Calculated properties

Crystal & Symmetry & Case & Theory & Remark & Result \\
\hline
orthorhombic TiSiO4 & Pmmm & - & revTPSS & - & mh* (harmonic average over directions) 1.971 mₑ \\
monoclinic ordered Mg0.5Zn0.375Cd0.125Te & C2 & - & GGA-PBEsol & - & mh* (harmonic average over directions) 0.289 mₑ; formation energy referenced to the I-42d phases of MgZnTe2 and MgCdTe2 2.697 meV per atom \\
rhombohedral PtS2 & R-3m & freestanding sheet, thickness of 3 layers & SCAN & - & mh* (harmonic average over directions) 0.847 mₑ \\
cubic MnK2H6 & Fm-3m & - & MS0 & doubtful & mh* (harmonic average over directions) 3.228 mₑ \\
monoclinic Ga2Si2O7 & P2_1/c & - & BEEF-vdW & doubtful & mh* (harmonic average over directions) 5.000 mₑ \\
monoclinic IrCuS2 & C2/m & - & LDA & - & mh* (harmonic average over directions) 0.944 mₑ \\
monoclinic PbSnK4Se2Te2 & Pm & - & r²SCAN & - & mh* (harmonic average over directions) 0.584 mₑ; formation energy referenced to the P21/m phases of K2PbSeTe and K2SnSeTe -0.193 meV per atom \\
orthorhombic ScSeCl & Pmmn & freestanding sheet, 1L nanosheet & EV93 & - & mh* (harmonic average over directions) 0.389 mₑ \\